{"formula": "clean Cu(110) surface", "case": "reaction [C4H9S]* + HfCl4 → Cl* + [C4H9S]HfCl3 at a full inhibitor layer of butanethiol (bound by BuSH → C4H9S* + ½ H2; 5.6 per nm²), surface cell area 1.08 nm², p = 10 Pa", "xc": "transition-state theory on optB88-vdW//r2SCAN+rVV10", "remark": "not checked against measurements; from a constrained structure, not a true saddle; the top may be a constrained point on the way into the layer; with estimated vibrations", "Arrhenius activation energy of the reaction from the adsorbed state (250 °C) [eV]": 1.93, "log10 of the rate constant of the reaction from the adsorbed state in s⁻¹ (250 °C)": -6.6, "log10 of the reaction probability per collision (250 °C)": -19.8}
{"formula": "aminated m-HfO2(001) with 3.8 bridging NH2/nm² and 3.8 bridging OH/nm²", "case": "reaction O-H* + MoCl5 → O-MoCl4* + HCl, surface cell area 1.06 nm², p = 10 Pa", "xc": "transition-state theory on r2SCAN+rVV10", "remark": "this method missed its lab check on sticking probabilities; the adsorbed molecule has a nearly broken bond; the slab has a lower form; with estimated vibrations", "Arrhenius activation energy of the reaction from the adsorbed state (250 °C) [eV]": 0.62, "log10 of the prefactor of the reaction from the adsorbed state in s⁻¹ (250 °C)": 13.7, "log10 of the rate constant of the reaction from the adsorbed state in s⁻¹ (250 °C)": 7.7}